Computed values

r2SCAN meta-GGA run on cubic Y₂O₃ in #206, N atom occupying an O lattice site paired with a F atom occupying an O lattice site, q = 0, point group C1 finished: interatomic distance d_N–Y from the defect N, averaged over 4 adjacent Y atoms = 2.243 Å, interatomic distance d_F–Y from the defect F, averaged over 2 adjacent Y atoms = 2.337 Å, net μ_spin = 0 Bohr magnetons